| crystal | space group | method | ΔE_mix vs. P3m1 SrMg2SbBi and P3m1 SrCd2SbBi [meV per atom] |
|---|---|---|---|
| monoclinic SrMgCdSbBi | Cm | PET-OMat-S (machine-learned potential) | -4.042 |